Computed values

With HSE06, as a correction to r2SCAN+rVV10, we obtain for the (110) facet of KBaPtBi (space group Ama2) (remark: a learned potential puts a cut that couldn't be used 0.22 J/m² lower; the crystal distorts in a learned potential) a HSE06 ionization potential of the most stable surface of 2.87 eV and a HSE06 electron affinity of 2.05 eV.